DFT-HSE06 predicts that BaO4 (space group C2/c) has a calculated band-gap energy of 0.00 eV.

DFT-PBEsol gives the Au3LaSr (001) surface (space group Cmcm) (4.6 Å thick) a calculated band-gap energy of 0.00 eV.

HSEsol gives the GaIn2Ba (010) surface (space group Amm2) (5.0 Å thick) a calculated band-gap energy of 0.00 eV.

DFT-PBEsol predicts that a (001) film of Sr2NF (about 13 Å thick, with Cl for the outermost F) has a calculated band-gap energy of 1.21 eV.